DFT results

K₃Na₂AgTe₃ (space group Amm2); r²SCAN (remark: doubtful: the cell and its end members may not have kept one structure); mixing enthalpy with respect to P6̄2m KNaTe and P6̄2m KAgTe 4.106 meV atom⁻¹